{"formula": "Sn3GeO8", "sg": "Immm", "xc": "PBEsol+D3(BJ)", "ΔH_mix relative to SnO2 (P42/mnm) and GeO2 (P42/mnm) [meV/atom]": 31.86}
{"formula": "SnGe3O8", "sg": "Immm", "xc": "DFT-PBE", "ΔH_mix relative to SnO2 (P42/mnm) and GeO2 (P42/mnm) [meV/atom]": 36.42}